Simulation summary

Crystal	Space group	System	Method	Result
Ba1 O9 Te1 W2	P2₁, #4	neutral Te vacancy, tellurium chemical potential at its upper limit	r²SCAN	defect formation energy (no ionic relaxation) 9.87 eV; change in total magnetic moment 2 μ_B
Cu2HfTe3	C2/m	neutral Cu vacancy, site 4i at 0.29 0 0.58, Cu-rich	r²SCAN	defect formation energy (no ionic relaxation) 0.02 eV